[SevenNet-0 (machine-learned potential)] Ta₂SnSe₄ (space group Imm2): lowest optical phonon at the zone centre (negative if imaginary) = 32.36 cm⁻¹
[PET-OMat-S (machine-learned potential)] RbCoO₂ (space group P6₃/mmc): lowest optical phonon at the zone centre (negative if imaginary) = 71.72 cm⁻¹
[r2SCAN] MgLaNi₂P₂ (space group P3̄m1): lowest optical phonon at the zone centre (negative if imaginary) = 110.5 cm⁻¹
[PET-MAD-S 1.6 (machine-learned potential)] BaAuAlH6 (space group F-43m): lowest optical phonon at the zone centre (negative if imaginary) = -230.1 cm⁻¹
[r²SCAN+D3(BJ)] C34H20F4O2 (space group P-1), at 1.5 GPa: lowest optical phonon at the zone centre (negative if imaginary) = 64.22 cm⁻¹
[GFN1-xTB (tight binding)] NiSi2 (space group Fm-3m), +1.5% biaxial strain in the (001) plane: lowest optical phonon at the zone centre (negative if imaginary) = 163.2 cm⁻¹
[BEEF-vdW] Rb₂NaCoH₆ (space group P3̄m1): lowest optical phonon at the zone centre (negative if imaginary) = 60.90 cm⁻¹
[MACE-MPA-0 (machine-learned potential)] cubic CsCdCl3 (space group Pm-3m): lowest optical phonon at the zone centre (negative if imaginary) = 46.17 cm⁻¹
[SevenNet-0 (machine-learned potential)] In₄BPAs₄ (space group Imm2): lowest optical phonon at the zone centre (negative if imaginary) = 33.72 cm⁻¹
[HISS+SOC] CsRbPtC₂ (space group P3m1): lowest optical phonon at the zone centre (negative if imaginary) = 33.05 cm⁻¹
[MACE-MPA-0 (machine-learned potential)] Zr₂CoPtCu₂Ga₂ (space group P4̄m2) (remark: doubtful: it relaxed to a cell whose proportions differ from the given one's by over 8%): lowest optical phonon at the zone centre (negative if imaginary) = 65.36 cm⁻¹
[PBEsol] Ca₂Ag₈BiSb (space group P4̄m2): lowest optical phonon at the zone centre (negative if imaginary) = 43.74 cm⁻¹